formula  symmetry  theory  bulk modulus [GPa]
Sc8CoCu2  C2/m, monoclinic  r2SCAN meta-GGA  71
MnFe6Ga6  Immm, orthorhombic  r2SCAN meta-GGA  130